Computed values

Compound & Symmetry & Theory & Result \\
\hline
tetragonal In$_{2}$Pt$_{9}$Mn & P4/mmm & r2SCAN & net magnetization 0.28 T; P(E$_{F}$) 18 % \\
Ba2Sb2O7 & Imma & r2SCAN & incompressibility 139 GPa \\